Simulation summary

Within PBEsol, SrCu$_2$N$_2$ (P2/m, no. 10) (biaxially strained by -0.75% in the (010) plane) is found to have a density of states N(E) averaged over approximately E$_F$ ± 0.2 eV of 0.706 states/eV per atom, an E(ε) − E(0) of 1.063 meV/atom and a mean biaxial stress (tension positive) of -1.478 GPa.

TaNbV (Imma) was studied in WC, where its density of states N(E) averaged over approximately E$_F$ ± 0.2 eV equals 0.986 states/eV per atom.

Within r2SCAN, Zr$_2$CN (R$\bar{3}$m, no. 166) (biaxially strained by +1% in the (0001) plane) is found to have a density of states N(E) averaged over approximately E$_F$ ± 0.2 eV of 0.242 states/eV per atom, an avg. Fermi velocity v$_F$ of 8.449 10⁵ m/s, an E(ε) − E(0) of 3.951 meV/atom and a mean biaxial stress (tension positive) of 5.100 GPa.

Pb$_2$AsVO$_6$ (Pmm2, no. 25) was studied in PBE, where its density of states N(E) averaged over approximately E$_F$ ± 0.2 eV equals 0.227 states/eV per atom, its spin polarisation near the Fermi level equals 70.64 % and its largest local magnetic moment (spin contribution) equals 0.306 μB.

TiWO5 (Amm2) was studied in PBE (remark: doubtful: the average over energy may be far from the value at the Fermi level itself, and can even change the other way), where its density of states N(E) averaged over approximately E$_F$ ± 0.2 eV equals 0.083 states/eV per atom.

Within PBEsol, CoNiAl (P3m1, no. 156) ((10$\bar{1}$0) biaxial strain, ε$_∥$ = -2.25%, ε$_⊥$ = 0) is found to have a density of states N(E) averaged over approximately E$_F$ ± 0.2 eV of 1.062 states/eV per atom, an avg. Fermi velocity v$_F$ of 2.221 10⁵ m/s, a spin polarisation near the Fermi level of -26.53 %, a largest local magnetic moment (spin contribution) of 0.675 μB and a mean biaxial stress (tension positive) of -9.948 GPa.

Hg2SSe (R-3m) was studied in PW91, where its density of states N(E) averaged over approximately E$_F$ ± 0.2 eV equals 0.487 states/eV per atom and its avg. Fermi velocity v$_F$ equals 5.427 10⁵ m/s.

Within optB88-vdW, PtSiCSn (P3m1, no. 156) (biaxially strained by -0.75% in the (0001) plane) is found to have a density of states N(E) averaged over approximately E$_F$ ± 0.2 eV of 0.304 states/eV per atom, an E(ε) − E(0) of 0.416 meV/atom and a mean biaxial stress (tension positive) of -1.099 GPa.